Calculated properties

Task: estimate the hybrid DFT (HSE06) result for interstitial H in monoclinic ZrO2 (P21/c) (charge 0, spin 1/2, about C1 symmetry, nucleus: Zr with 7 O at 2.08 to 2.26 Å, 3.24 Å from the atom with the most spin) (remark: hardly checked against measurements for such a metal; this charge is never the stable one; much of the isotropic part may be the PAW potential's error; the isotropic part is numerically unsure by about 3 MHz; the orbital term is left out, and may be large; the isotropic part lacks core polarization).
Answer: isotropic ⁹¹Zr hyperfine coupling a 23.0 MHz

Q: What does r²SCAN on HSE06 geometries give for a vacancy of O in HfZrO4 (Pc) (polar orthorhombic phase, Hf and Zr in alternate (001) planes, charge +1, spin 1/2, on the O site with 1 Hf and 2 Zr at a mean 2.11 Å, about C1 symmetry, nucleus: Zr with 6 O at 2.01 to 2.25 Å, 3.94 Å from the atom with the most spin) (remark: the isotropic part is numerically unsure by about 3 MHz; the isotropic part lacks core polarization; in a test radical the isotropic part was over 25% off the all-electron value)?
A: The isotropic ⁹¹Zr hyperfine coupling a is -27.8 MHz.